Calculated properties

We ran ωB97M-V//ωB97X-D3(BJ) on the gas-phase dissociative ionization e⁻ + WCl5(NHtBu) → WCl4(NHtBu) + Cl⁺ + 2 e⁻ (remark: not checked against measurements) and found that its 0 K thermochemical threshold energy is 14.75 eV.
We ran LAK with a full core hole on r2SCAN geometries on an O atom (neighbours Ga at 1.78 Å (which has 4 O), Ga at 1.78 Å (4 O)) in non-crystalline Ga-Zn oxide of metal composition Ga:Zn = 1:1 (pristine, quenched model 1, 1 eV broadening, energies calibrated against the measured ZnO peak) (remark: not checked against measurements; a learned potential made the glass) and found that its oxygen K-shell absorption cross-section σ at the spectrum's only peak is 1.01 Mb.
We ran HSE06 on r2SCAN+rVV10 geometries on a free-standing (010) film of 6 cation layers cut from polar orthorhombic (Pca21) ZrO2 (polar axis c, 1×2 cell, bare) (remark: not checked against measurements; it may have no barrier to the lower form; only metastable) and found that its surface energy per unit area (mean of both faces) is 1.69 J m⁻², its energy difference E − Em (m: bulk monoclinic P21/c phase) is 534.1 meV per cation and its magnitude of the vacuum potential step across the slab is 0.75 eV.
We ran LC-ωPBE-D3(BJ)/SMD//B3LYP-D4 on the aqueous cleavage of the Si-As bond of SiF3-AsH2 (a cluster model of arsenic-doped silicon) by F⁻ (3 further explicit waters, etchant at 1 mol/L, associative path) (remark: this method missed its lab check; the change with temperature is unreliable) and found that its log10 of the Eyring rate constant per bond (s⁻¹) at 80 °C and 1 M etchant is 4.5.
We ran r²SCAN on orthorhombic nickel monosilicide (NiSi) (space group Pnma) (MnP-type phase, cell edges b < a < c, uniaxial strain ⊥ (010), laterally clamped) (remark: past the first instability in r2SCAN) and found that its dilatation at 33% applied strain in tension is 33.0 %, its dilatation at 33.8% applied strain in tension is 33.8 %, its dilatation at 34.5% applied strain in tension is 34.5 %, its dilatation at 36% applied strain in tension is 36.0 %, its dilatation at 36.8% applied strain in tension is 36.7 % and its dilatation at 37.1% applied strain in tension is 37.1 %.
We ran ωB97M-V/SMD//B3LYP-D4 on the aqueous SiH2(OH)-SnH3 + F⁻ reaction (Si–Sn cleavage, SiGeSn cluster model) (3 added explicit waters, c(etchant) = 1 mol/L, along the associative path) (remark: this method missed its lab check; no saddle was found, so a constrained structure stands in for it) and found that its Eel(TS1, Si-F formation) − Eel(separated reactants) is -29.4 kJ/mol and its electronic energy of the silicon–tin bond cleavage transition state (TS2) referenced to the infinitely separated reactants is -44.1 kJ/mol.
When CoCp(CO)2 adsorbed on bare GaN(10-10) (molecular adsorption, coverage 1.01 nm⁻²) is calculated with r2SCAN+rVV10, the net charge of the adsorbed species by Bader partitioning is -0.07 e and the VL shift upon adsorption is -0.81 eV.
When SiH3Cl* dissociation to SiH2Cl* + H* on the (112) face of Si-terminated tetragonal MoSi2 carrying 1.8 C6H6 per nm² (slab cell with a surface area of 1.65 nm²) is calculated with rev-vdW-DF2 (remark: this method missed its lab check on clean surfaces' barriers; an adsorbed state may be short-lived; DFT didn't follow the whole path), the reverse Ea relative to isolated adsorbed products is 1.06 eV.
When a zero-bias junction of FE Hf0.5Zr0.5O2(001) (Pca2_1) with N-terminated TiN(111) on both sides (8 cation planes thick, ordered alloy, rock-salt TiN strained to fit the film, abrupt single-domain model, polarization counted from cubic fluorite, with 1/2 O added and 1/2 H added for each outermost cation at its top interface, polarized toward the top interface) is calculated with r2SCAN+rVV10 (remark: not checked against measurements; an electrode reconstructed; an electrode reconstructed in the reference capacitor; includes any change in the interface's reconstruction), the reaction energy for hydroxylating the stoichiometric interface from O2 and H2 at 0 K, uncorrected is -3.19 eV per OH added.
When the recoil ejection of MgF from the surface of initially bare MgO(100), then modified (O replaced by 2 F: 8.5 per nm²) (kick along the outward normal to the group MgF as a whole with ligands that it shared with its neighbours, which has 3 Mg-F, 1 Mg-O and 1 F-Mg bonds to the surface and whose Mg is outermost, 1.41 nm² cell at 0 K, one trajectory after a recoil of 9.7 eV) is calculated with r2SCAN molecular dynamics, the rise in potential energy 8.3 fs into the simulation is 1.20 eV, the rise in potential energy 17.18 fs into the simulation is 2.81 eV, the rise in potential energy 26.19 fs into the simulation is 3.86 eV, the rise in potential energy 37.92 fs into the simulation is 4.48 eV, the rise in potential energy 53.57 fs into the simulation is 4.52 eV and the rise in potential energy 74.62 fs into the simulation is 5.45 eV.
When Re_Al in alpha-alumina (spin state with total moment 1 μB for defect charge +3 and 2 μB for defect charge +2) is calculated with r²SCAN (remark: such values missed their lab check), the reorganization energy in charge state +3, from the optimized geometry of charge state +2 is 0.99 eV, the S (q = +3, from the q = +2 geometry) is 12, the ħω_eff, charge state q = +3, along the +3/+2 configuration coordinate is 68 meV, the reorganization energy in charge state +2, from the optimized geometry of charge state +3 is 1.06 eV, the S (q = +2, from the q = +3 geometry) is 14 and the ħω_eff, charge state q = +2, along the +3/+2 configuration coordinate is 67 meV.
When the ligand transfer F* + Hhfac → hfac* + HF, which hands hfac to a top Sn atom (originally bonded to 5 O and 1 F) on fluorinated rutile SnO2(110), with 9.3 F per nm² (1.29 nm² cell) is calculated with HSE06-D3(BJ)//r2SCAN+rVV10 (remark: not checked against measurements; sensitive to the slab's thickness), the adsorption energy before reaction (negative if bound) is -0.53 eV, the energy of the adsorbed product state with respect to the separated reactants is 0.17 eV and the reaction energy from the separated reactants to the separated products, in the surface's lowest form found is 0.39 eV.
When Al on Ge's site next to Ga on Ge's site in rutile GeO2 (space group P42/mnm) (charge 0, spin 1, about Cs symmetry, nucleus: O with 2 Ge at 1.86 to 1.88 Å and 1 Al at 1.87 Å, 2.62 Å from the atom with the most spin, mean of 2 alike) is calculated with DD-PBE0 on HSE06 geometries, the isotropic ¹⁷O hyperfine constant A_iso is -2.02 MHz, the A_dip(¹⁷O) (A∥ = A_iso + 2A_dip) is -2.67 MHz, the ¹⁷O CQ is 6.28 MHz and the net spin within the atom's Voronoi cell is 0.027 electrons.
When SiH3N(CH3)2* on Si-terminated RhSi(011) (MnP prototype, b < a < c) at a preadsorbed Si coverage of 12.6 nm⁻² (slab cell with a surface area of 1.58 nm²) is calculated with rev-vdW-DF2 (remark: the search may have missed a lower arrangement of the layer), the net charge of the adsorbed species by Bader analysis is -0.06 e, the Δφ on adsorption is -0.77 eV and the largest harmonic frequency of the adsorbed species is 3011 cm-1.
We ran HSE06 on r2SCAN geometries on an O atom (bonded to 1 Ga and 2 Zn; 3.41 Å from the defect) at interstitial H (charge -1; as a hydroxyl; nearest metals Ga at 2.5 Å, Zn at 2.6 Å, Ga at 2.7 Å, Zn at 2.7 Å and Zn at 2.7 Å) in non-crystalline Ga-Zn oxide of metal composition Ga:Zn = 1:2 (remark: such values missed their lab check; a learned potential made the glass; metals trap two of the electrons, and in HSE06 such forms are almost never as stable as charge +1) and found that its oxygen-17 quadrupolar coupling C_Q is 4.21 MHz.
We ran transition-state theory on r2SCAN+rVV10 on the reaction Si-Si + HCl → Si-Cl + H-Si of one molecule with one Si-Si bond in amorphous Si40O70 (SiOₓ, x = 1.75) (at a 2.38 Å bond chosen as representative, where the Si under attack is bound to 3 O and 1 Si and the departing Si to 3 O and 1 Si, the latter's back bonds at 107°, 108° and 118° to the bond) (remark: not checked against measurements; the glass is a bond-switching model; other bonds change too; no tunnelling or back reaction) and found that its log10 of the frequency factor in s⁻¹ at 25 °C, zero-point term included is 12.9, its intrinsic rate constant at 400 °C with the molecule in place at the bond (log10 of the value in s⁻¹) is 0.8, its log₁₀ of the pseudo-first-order rate constant per bond in s⁻¹, in equilibrium with gas at 1 bar and 400 °C is -5.8, its log10 of the frequency factor in s⁻¹ at 400 °C, zero-point term included is 12.4, its intrinsic rate constant at 900 °C with the molecule in place at the bond (log10 of the value in s⁻¹) is 5.6 and its log₁₀ of the pseudo-first-order rate constant per bond in s⁻¹, in equilibrium with gas at 1 bar and 900 °C is -0.9.